- trigonal Mg<sub>2</sub>Y<sub>3</sub>Sn (space group #164), +2.4% (0001) biaxial strain: r²SCAN unit-cell edge length a 5.448 Å, cell length c 6.500 Å, density 4.314 g/cc, average nearest-neighbor distance 3.187 Å, shortest Y–X distance (X in the first shell) 3.156 Å, longest Y–neighbour distance in the first coordination sphere 3.853 Å
- tetragonal SrPdSe (space group #109): vdW-DF2 heat of formation -1.25 eV/atom
- trigonal AlRu<sub>2</sub>MoN<sub>4</sub> (space group #156): r²SCAN density 7.633 g/cc, average nearest-neighbor distance 1.992 Å, unit-cell edge length a 2.955 Å, cell length c 10.96 Å, average of the 6 shortest interatomic distances from the Al site 2.139 Å
- orthorhombic BaGa<sub>2</sub>Te<sub>4</sub> (space group #66): PET-OMat-S (machine-learned potential) (remark: without LO-TO splitting) maximum zone-center phonon frequency (no LO-TO splitting) 223 1/cm
- rhombohedral In<sub>4</sub>Al<sub>3</sub>As<sub>4</sub>Sb<sub>3</sub> (space group #160): PET-OMAD-S (machine-learned potential) (remark: without LO-TO splitting) maximum zone-center phonon frequency (no LO-TO splitting) 350 1/cm
- monoclinic AgAu<sub>3</sub>In (space group #15): PBEsol DOS within ~0.2 eV of E<sub>F</sub> 0.293 states/eV per atom, modulus of rigidity (Hill average) 23.40 GPa, VRH Young's modulus 66.41 GPa, ν<sub>VRH</sub> 0.419, aggregate compressional wave velocity V<sub>P</sub> 3.309 km/s, v<sub>t</sub> (polycrystal) 1.236 km/s
- tetragonal YHfZr<sub>6</sub>Cu<sub>4</sub> (space group #107): MACE-MPA-0 (machine-learned potential) modulus of rigidity (Hill average) 42.75 GPa, VRH Young's modulus 112.2 GPa, elastic stiffness c11 148.2 GPa, elastic stiffness c12 71.71 GPa, elastic stiffness c13 83.48 GPa, elastic stiffness c33 121.7 GPa
- TaRh (space group P21/m): r2SCAN+rVV10 V/N 15.7 Å^3/atom
- monoclinic La<sub>3</sub>Au<sub>2</sub>Ga<sub>2</sub> (space group #12): HSE06 heat of formation -0.75 eV/atom
- Lu4FeZn3 (space group P4/mmm): PBEsol DOS within ~0.2 eV of E<sub>F</sub> 0.763 states/eV per atom, modulus of rigidity (Hill average) 38.45 GPa, VRH Young's modulus 99.81 GPa, elastic stiffness c11 123.6 GPa, elastic stiffness c12 60.61 GPa, elastic stiffness c13 67.65 GPa
- K4NiPdS4 (space group C2/m): PBEsol V/N 22.8 Å^3/atom
- BeHgZn2Te4 (space group R3m): PET-OMAD-S (machine-learned potential) modulus of rigidity (Hill average) 19.03 GPa, VRH Young's modulus 50.40 GPa, elastic stiffness c11 73.83 GPa, elastic stiffness c12 31.50 GPa, elastic stiffness c13 31.92 GPa, elastic stiffness c33 95.01 GPa
- Cd2HgZnS4 (space group Pm): LDA calculated band gap 0.49 eV
- tetragonal YAuAg (space group #107): r²SCAN V/N 21.0 Å^3/atom
- rhombohedral Al<sub>4</sub>C<sub>3</sub>: LDA harmonic average of the effective mass of holes over crystal directions 0.772 m_0
- tetragonal Ba<sub>3</sub>AlO<sub>4</sub>F (space group #140): PBEsol heat of formation -3.05 eV/atom